Computed values

Calculations on gaseous IrOCl2 (name: dichlorooxoiridium) with binary-encounter-Bethe (BEB) theory on Hartree-Fock orbitals with an ωB97M-V threshold (remark: not checked against measurements; its ionization threshold is unsure; Hartree-Fock's electronic state may differ from DFT's) yield a total electron impact ionisation cross-section at 100 eV of 11.2 Å², a total electron impact ionisation cross-section at 200 eV of 9.22 Å², a total electron impact ionisation cross-section at 500 eV of 5.56 Å² and a total electron impact ionisation cross-section at 1000 eV of 3.41 Å².